Calculated properties

[r2SCAN+rVV10 + harmonic transition-state theory on rescaled rev-vdW-DF2 geometries and vibrations] inward hopping of H at the Sc termination of ScSi(010), axes c < a < b, the most weakly bound atom of an adsorbed layer of 10.3 H atoms/nm² (6 per cell), with the others left on the surface, from its most stable site on the surface to that up to 2.15 Å deep, no tunneling (remark: not checked against measurements): lg(k/s⁻¹) at 200 °C = 1.4, lg(k/s⁻¹) at 300 °C = 3.5, lg(k/s⁻¹) at 400 °C = 4.9
[RPBE//rev-vdW-DF2] RuCl4* → RuCl3* + Cl* on H-precovered, Al-terminated RuAl(100) (16.7 H/nm²), cell cross-section 1.07 nm^2 (remark: the layer rearranges into a higher form than its reference, and a lower one may exist; any barrier to entering the layer is left out): ETS relative to the gas-phase reactant = -4.51 eV
[ωB97M-V//r2SCAN+rVV10] (110) surface of CuCl, reaction Cu(PMe3)2* + Cl* → Cu vacancy + CuCl(PMe3)2(g) at a top Cu atom (originally bonded to 3 Cl), 1.60 nm^2 surface supercell (remark: not checked against measurements; a state may be metastable; the whole slab distorted, so it may not be the real surface): desorption energy (E_des) of the etch product = 2.30 eV
[r2SCAN on HSE06 geometries] low quartz (silicon dioxide), defect pair of interstitial Li and Zr substituting for Si, charge 0, spin 1/2, about C2 symmetry, nucleus: Zr with 4 O at 1.95 to 2.08 Å, part of the defect and with the most spin (remark: hardly checked against measurements for such a metal; much of the isotropic part may be the PAW potential's error; the isotropic part is numerically unsure by about 3 MHz; the orbital term is left out, and may be large; the isotropic part lacks core polarization; in a test radical the isotropic part was over 25% off the all-electron value): isotropic ⁹¹Zr HFCC = -280 MHz
[r2SCAN on HSE06 geometries] w-aluminum nitride, defect pair of Si substituting for Al and Be substituting for Al, charge +1, spin 1/2, about Cs symmetry, nucleus: Al with 4 N at 1.87 to 1.89 Å, 1.89 Å from the atom with the most spin: e²qQ/h of ²⁷Al = 4.12 MHz, N↑ − N↓ in the atom's Voronoi cell = -0.002 electrons
[rev-vdW-DF2] hexagonal WSe2 (tungsten diselenide) [P6_3/mmc, hexagonal], 2H phase, sheared along [1-100] on (0001), remaining stresses zero (remark: not checked against measurements): engineering shear strain at peak shear stress = 5.2 %
[rev-vdW-DF2] the reaction AlH3(N(CH3)3)* → AlH3* + N(CH3)3* on Al/Ir-terminated IrAl(110) precovered with 2.9 PF3 per nm², 1.02 nm² cell (remark: this method missed its lab check on clean surfaces' barriers; only an estimate, as no saddle converged): ETS relative to the gas-phase reactant = -2.39 eV, transition-state energy relative to that on the clean surface, both referenced to the gas phase = 0.38 eV
[RPBE] Ni substituting for Al at the coincidence interface of Al3Sc(111) with Ti(0001), one solute atom per 0.87 nm², matched at 1:4 surface cells, rotated by 0°, Ti strained by -1.6% and -1.6% (remark: the same calculation in r2SCAN missed its lab check; an idealized interface, with no sites tried inside the Ti; the conductor would break within itself first): Rice-Wang ΔW_sep per solute, solute retained on the cleaved Al3Sc surface (< 0 embrittling) = 0.24 eV